Simulation summary

Task: estimate the r2SCAN+rVV10 on r2SCAN geometries result for the recoil ejection of H from the surface of bare p(2×2) buckled-dimer (100) surface of silicon modified by adding 1.7 HBr per square nanometer (kick along the outward normal to the H atom, which has 1 H-Si bond to the surface and lies 0.64 Å below the highest atom, 1.18 nm² cell at 0 K) (remark: the same calculation in r2SCAN missed its lab check on differences between elements' cohesive energies).
Answer: frozen-geometry removal energy E_rem of neutral H 3.51 eV

Q: What does r2SCAN give for the recoil ejection of HfBr2 from the surface of amorphous HfO2 with 6.7 OH per nm², then modified (OH replaced by Br: 6.7 per nm²) (kick along the outward normal to the group HfBr2 as a whole, which has 2 Hf-O and 1 Hf-Br bonds to the surface and whose Hf lies 2.07 Å below the highest atom, 1.19 nm² cell at 0 K) (remark: not checked against measurements; a learned potential made the glass)?
A: The energy to remove a neutral HfBr₂ fragment to infinity without any relaxation is 11.63 eV.